DFT results

## AcNiSn₂ intermetallic (Cmcm)
r²SCAN results
average Bader volume per Ac atom: 26.7 Å^3
average Bader volume per Ni atom: 17.2 Å^3
average Bader volume per Sn atom: 27.9 Å^3